a CuInP2S6-type monolayer of CuSbP2Se6, uniform polarization reversal at fixed lattice, starting with the dipole pointing up, s is the path length over all atoms | r2SCAN+rVV10 (remark: not checked against measurements) | height of the mobile cation above the layer's middle at s = 0.28 Å 1.04 Å | height of the mobile cation above the layer's middle at s = 0.63 Å 0.81 Å | height of the mobile cation above the layer's middle at s = 1.06 Å 0.52 Å | height of the mobile cation above the layer's middle at s = 1.36 Å 0.39 Å | height of the mobile cation above the layer's middle at s = 1.83 Å 0.16 Å | height of the mobile cation above the layer's middle at s = 2.21 Å 0.00 Å